Computed values

CaTi2O4 in Cmcm, no. 63 / HISS / density of states within about 0.4 eV of the Fermi energy 0.005 states/eV per atom
Hf2TaIr in P4/mmm, no. 123 / r2SCAN / density of states within about 0.4 eV of the Fermi energy 0.789 states/eV per atom
SrPd12 in Immm, no. 71 / optB88-vdW / density of states within about 0.4 eV of the Fermi energy 1.391 states/eV per atom
Zr4AlIn in Amm2, no. 38 / N12 / density of states within about 0.4 eV of the Fermi energy 0.971 states/eV per atom / alloy formation enthalpy from the P63/mmc parent compounds Zr2In and Zr2Al 8.354 meV per atom
Au4InSn2 in Pbam, no. 55, In-site Hg (Hg_In), substitution level 1/4 / r2SCAN (remark: doubtful) / density of states within about 0.4 eV of the Fermi energy 0.287 states/eV per atom
Ga3Al3N4P2 in P3m1, no. 156, N-site C (C_N) (site 3 of 4), substitution level 1/12 / r2SCAN / density of states within about 0.4 eV of the Fermi energy 0.053 states/eV per atom
Ta3VCr7Al in P3m1, neutral Ta vacancy (next to 1 Al, 12 Cr and 3 Ta), 36-atom cell / GAM / density of states within about 0.4 eV of the Fermi energy 0.942 states/eV per atom
TiNi2Sn in Fm-3m, Hf substituting for Ti, 1 in 8 / optPBE-vdW / density of states within about 0.4 eV of the Fermi energy 0.676 states/eV per atom
Pd7In in Fm-3m, no. 225, In-site Hg (Hg_In), substitution level 1/4 / LDA / density of states within about 0.4 eV of the Fermi energy 1.241 states/eV per atom
Sc6Bi3Te2S in C2/m, no. 12 / r²SCAN+SOC / density of states within about 0.4 eV of the Fermi energy 0.538 states/eV per atom
Ti3WAl2 in P4/mmm, no. 123, W-site Mo (Mo_W), substitution level 1/4 / MS1 / density of states within about 0.4 eV of the Fermi energy 0.655 states/eV per atom
CaC12 in P6/mmm, no. 191 / r²SCAN+D3(BJ) / density of states within about 0.4 eV of the Fermi energy 0.177 states/eV per atom
IrGa2 in P-62m / HSE06 / density of states within about 0.4 eV of the Fermi energy 0.208 states/eV per atom
TaNbC in P3m1 / HSE06 / density of states within about 0.4 eV of the Fermi energy 0.191 states/eV per atom
Nb4PtRh11 in I4/mmm / rev-vdW-DF2 (remark: doubtful: the average over energy may be far from the value at the Fermi level itself, and can even change the other way) / density of states within about 0.4 eV of the Fermi energy 0.614 states/eV per atom
Pd4Ag5 in I4/mmm, no. 139, Ag-site Cd (Cd_Ag) (next to 6 Ag and 6 Pd), substitution level 1/15 / r²SCAN+SOC (remark: doubtful) / density of states within about 0.4 eV of the Fermi energy 0.400 states/eV per atom